Calculated properties

GGA-PBEsol gives LiYAlSi2(100) surface (Imm2) (6.0 Å thick) a calculated band-gap energy of 0.00 eV.
GGA-PBE gives NiAgCu2Al2(110) surface (P4mm) (8.6 Å thick) a work function Φ of 4.64 eV.
HSE gives LiCoF4(010) surface (P21/c) (9.6 Å thick) (remark: not the ground state) a maximum site-projected spin moment of 3.160 μ_B.
HSE06@PBE predicts that zincblende gallium arsenide(110) surface (F-43m) (16.3 Å thick) has an ionisation energy of 5.25 eV. Experimentally, it has an ionisation energy of 5.49 eV ((110) face, photothreshold).
WC predicts that Na2HgSI (P4/mmm) has an incompressibility of 23 GPa.
LDA gives K2O6BrCl (R3m) a calculated band-gap energy of 3.74 eV.
GGA-PBE predicts that the point defect Si_Ge⁰ (next to 3 Si and 1 Sn) in SnSiGe2 (R3m) (simulation box of 28 atoms) has a DOS near EF (about ±0.4 eV) of 0.075 states/eV per atom.
r2SCAN+rVV10 predicts that boron nitride (P-6m2) has a formation energy from the elements of -1.41 eV/atom. Measurements on BN (phase not stated) find a formation enthalpy of -254.1 kJ/mol, or -1.317 eV/atom (298 K).